DFT results

Within PBEsol, Ni2In3Au5Ag2 (Imm2) (remark: doubtful: the cell and its end members may not have kept one structure) is found to have a ΔE_mix vs. P4/mmm NiAu4Ag and P4/mmm NiIn4Ag of -97.79 meV per atom.